We ran r2SCAN on Rb2AcF5 [Cmcm] and found that its D_calc is 5.17 g/cm^3 and its cohesive energy is 4.85 eV per atom.